| Compound | Symmetry | System | Functional | V/N [Å3/atom] |
|---|---|---|---|---|
| SnSTe | P6_3mc, hexagonal | uniaxial strain ε = -1% along [1-100] | rVV10 | 28 |